DFT results

| Crystal | Symmetry | Case | Functional | Remark | Result |
|---|---|---|---|---|---|
| FeCo4Ga3 | R-3m, rhombohedral | (0001) biaxial strain, ε = -2% | r2SCAN | - | near-Fermi-level density of states (DOS, window half-width ≈ 0.2 eV) 0.429 states/eV per atom; spin polarization near the Fermi level 17.57 %; largest local magnetic moment (spin contribution) 2.909 μB |
| HfZrAsP | P-6m2, hexagonal | - | r2SCAN | - | E_f -1.4 eV per atom |
| NiAlAsSe | R3m, rhombohedral | - | HSE06 | - | theoretical bandgap energy 0.0 eV |
| Ca3MgGa16 | Pm, monoclinic | - | PBEsol | - | E_f -0.3 eV per atom |
| Au7Cu | I4/mmm | - | EAM (force field) | - | bulk modulus 164 GPa |
| Hf3GeSn2 | P3m1, trigonal | - | PBEsol | - | near-Fermi-level density of states (DOS, window half-width ≈ 0.4 eV) 0.925 states/eV per atom |
| KGeP | R3m, rhombohedral | - | PBEsol | - | bulk modulus 39 GPa |
| SrTaNO2 | Pmc2_1, orthorhombic | +2% [010] uniaxial strain, lateral dimensions fixed | TASK | - | median optical excitation energy 7.609 eV |
| CaZrPb2O6 | P4mm, tetragonal | - | LDA+U | - | conduction-band effective mass 0.31 m_e |
| CdZnS2 | P3m1, trigonal | (0001) biaxial strain, ε = -1% | PBE0@PBE | - | theoretical E_g (direct) 3.101 eV |
| TaTi5Co2 | P-4m2, tetragonal | - | r2SCAN-L | - | near-Fermi-level density of states (DOS, window half-width ≈ 0.2 eV) 1.359 states/eV per atom |
| Co2Pt2NiAl5 | Amm2, orthorhombic | - | PBEsol | - | d_max from Pt to its first coordination shell 3.040 angstrom |
| CS2 | Cmce, orthorhombic | under 2 GPa pressure | DD-PBE0 | - | theoretical bandgap energy 4.3 eV |
| TlInCl6 | C2, monoclinic | (001) biaxial strain, ε = -2.4% | HSE06+D3 | - | theoretical bandgap energy 3.9 eV |
| NbCrPt14 | P-1, triclinic | - | SevenNet-0 (machine-learned potential) | - | V/N 16 Å3/atom |
| KLiCrO4 | I-4, tetragonal | - | PBEsol | doubtful | hole effective mass (harmonic mean over directions) 5.556 m_e |